DFT results

formula; space group; case; functional; remark; result; expt.
intermetallic CoCuAl2; P4/mmm; under 6 GPa pressure; PBE; -; "density of states within about 0.2 eV of the Fermi energy 0.433 states/eV per atom; mean magnitude of the group velocity on the Fermi surface 4.980 10⁵ m/s; electron spin polarization in an energy window around EF 5.59 %"; -
intermetallic Cu2MnSn; Cmcm; (100) plane strained biaxially by -0.75%; r²SCAN; -; "density of states within about 0.2 eV of the Fermi energy 0.398 states/eV per atom; electron spin polarization in an energy window around EF -32.59 %; maximum local spin moment 3.889 μ_B; total energy per atom referenced to zero strain 1.050 meV/atom; mean in-plane stress σ∥ (positive = tensile) -1.359 GPa"; unstrained Cu2MnSn (Heusler, Fm-3m): ordered moment = 4.1 μB (for Mn)
hafnium phosphide Hf2P; P-62m; (0001)-plane biaxial strain: +3%, cell clamped out of plane; r²SCAN; -; "density of states within about 0.2 eV of the Fermi energy 0.793 states/eV per atom; total energy per atom referenced to zero strain 34.30 meV/atom; mean in-plane stress σ∥ (positive = tensile) 9.454 GPa"; -
cubic Laves phase ZrMo2; -; (001) plane strained biaxially by -0.8%; r²SCAN; -; "density of states within about 0.2 eV of the Fermi energy 0.512 states/eV per atom; total energy per atom referenced to zero strain 1.824 meV/atom; mean in-plane stress σ∥ (positive = tensile) -2.007 GPa"; -
L10 PtPd; P4/mmm; -; PW91+SOC; -; density of states within about 0.2 eV of the Fermi energy 1.695 states/eV per atom; -
intermetallic Mn2IrCo; C2/m; under 7.5 GPa pressure; PBEsol; not the ground state; "density of states within about 0.2 eV of the Fermi energy 1.444 states/eV per atom; mean magnitude of the group velocity on the Fermi surface 2.859 10⁵ m/s; electron spin polarization in an energy window around EF -5.14 %; maximum local spin moment 0.188 μ_B"; -
GeSiCSn; R3m; (10-10) plane strained biaxially by +2.4%; PBE; -; "density of states within about 0.2 eV of the Fermi energy 0.265 states/eV per atom; total energy per atom referenced to zero strain 10.58 meV/atom; mean in-plane stress σ∥ (positive = tensile) 3.527 GPa"; -
HfTiSe2Te2; P3m1; (0001)-plane biaxial strain: -1.5%, cell clamped out of plane; LDA; -; density of states within about 0.2 eV of the Fermi energy 0.324 states/eV per atom; -
hafnium niobium nitride Hf3NbN4; Pm-3m; -; PBEsol; -; density of states within about 0.2 eV of the Fermi energy 0.378 states/eV per atom; -
SbNbS4; P-6m2; -; r2SCAN+rVV10; -; density of states within about 0.2 eV of the Fermi energy 0.694 states/eV per atom; -
Ge5As3; Pm-3m; -; PBE; -; density of states within about 0.2 eV of the Fermi energy 0.523 states/eV per atom; -
platinum cobalt silicide PtCoSi4; R-3m; -; PBEsol; -; density of states within about 0.2 eV of the Fermi energy 0.195 states/eV per atom; -
AuGaSSe; Cm; (001)-plane biaxial strain: +1%, cell clamped out of plane; r2SCAN+D3(BJ); doubtful; density of states within about 0.2 eV of the Fermi energy 0.081 states/eV per atom; -
FeNbTe2Se2; P-6m2; -; rVV10; -; "density of states within about 0.2 eV of the Fermi energy 0.915 states/eV per atom; electron spin polarization in an energy window around EF -13.09 %; Hill shear modulus 12.57 GPa; Hill Young's modulus EH 34.05 GPa; elastic stiffness coefficient c11 79.25 GPa; elastic stiffness coefficient c12 36.66 GPa"; -
copper; -; -; LDA; -; "density of states within about 0.2 eV of the Fermi energy 0.298 states/eV per atom; mean magnitude of the group velocity on the Fermi surface 10.95 10⁵ m/s; Hill shear modulus 61.70 GPa; Hill Young's modulus EH 166.1 GPa; VRH Poisson's ratio 0.346; longitudinal wave speed cL in a polycrystal 5.250 km/s"; shear modulus = 46 GPa (298 K, annealed), Young's modulus = 120 GPa (fcc), Poisson's ratio = 0.35 (annealed), longitudinal speed of sound = 4760 m/s (298 K, annealed)
NbPBr; P-6m2; (0001) plane strained biaxially by +1.5%; r²SCAN; doubtful; density of states within about 0.2 eV of the Fermi energy 0.386 states/eV per atom; -
BC2As; Pmm2; (100)-plane biaxial strain: +2%, cell clamped out of plane; r²SCAN; -; density of states within about 0.2 eV of the Fermi energy 0.015 states/eV per atom; -
rubidium tungsten oxide RbW2O6; Fm-3m; -; r²SCAN; -; density of states within about 0.2 eV of the Fermi energy 0.146 states/eV per atom; -
PbTiO2Te; Pmm2; -; LDA; -; density of states within about 0.2 eV of the Fermi energy 0.111 states/eV per atom; -
Li2MnCoAs2; P-4m2; -; PBE; doubtful; "density of states within about 0.2 eV of the Fermi energy 0.581 states/eV per atom; electron spin polarization in an energy window around EF 0.48 %; maximum local spin moment 2.507 μ_B"; -
intermetallic GaTa; Cmmm; +3% strain applied along the [010] axis; PBE; -; "density of states within about 0.2 eV of the Fermi energy 0.457 states/eV per atom; mean magnitude of the group velocity on the Fermi surface 5.196 10⁵ m/s; total energy per atom referenced to zero strain 7.068 meV/atom; axial stress under uniaxial loading (tensile positive) 4.721 GPa"; -
hcp magnesium metal; P63/mmc; (10-10) plane strained biaxially by +1.5%; PBE; -; "density of states within about 0.2 eV of the Fermi energy 0.412 states/eV per atom; total energy per atom referenced to zero strain 2.753 meV/atom; mean in-plane stress σ∥ (positive = tensile) 0.992 GPa"; -
Mn3Fe3Sn2; P4mm; -; PBE; -; "density of states within about 0.2 eV of the Fermi energy 0.648 states/eV per atom; electron spin polarization in an energy window around EF 18.30 %; maximum local spin moment 2.191 μ_B"; -
tantalum tungsten molybdenum phosphide Ta2WMoP4; Pmm2; -1% strain applied along the [100] axis; PBEsol; -; "density of states within about 0.2 eV of the Fermi energy 0.425 states/eV per atom; total energy per atom referenced to zero strain 1.157 meV/atom; axial stress under uniaxial loading (tensile positive) -2.492 GPa"; -
gallium silver telluride GaAgTe2; P-421m; -; PBE; -; density of states within about 0.2 eV of the Fermi energy 0.391 states/eV per atom; -
TiWO5; Amm2; +1.2% biaxial strain in the (001) plane; PBE; doubtful; density of states within about 0.2 eV of the Fermi energy 0.081 states/eV per atom; -
intermetallic Mn3Ir; P63/mmc; -2.25% strain applied along the [1-100] axis; PBE+SOC; -; density of states within about 0.2 eV of the Fermi energy 1.095 states/eV per atom; -
FeCoPdNi; Pmmm; -; LDA; -; "density of states within about 0.2 eV of the Fermi energy 0.795 states/eV per atom; mean magnitude of the group velocity on the Fermi surface 3.393 10⁵ m/s; electron spin polarization in an energy window around EF -56.84 %; maximum local spin moment 2.793 μ_B"; -
Ga3AlN3P; P3m1; +4.5% shear strain between [0001] and [1-100]; PBEsol; -; "density of states within about 0.2 eV of the Fermi energy 0.060 states/eV per atom; total energy per atom referenced to zero strain 4.980 meV/atom; shear stress σs 2.659 GPa"; -
tetranickel nitride; P-43m; -; LDA; -; density of states within about 0.2 eV of the Fermi energy 0.897 states/eV per atom; -
Ni3Ag2CuSn2; Pmm2; +3% biaxial strain in the (001) plane; LAK; -; density of states within about 0.2 eV of the Fermi energy 0.454 states/eV per atom; -
NbWS4; -; sheet, on the lattice of NbWSe4; PBE+SOC; -; density of states within about 0.2 eV of the Fermi energy 0.389 states/eV per atom; -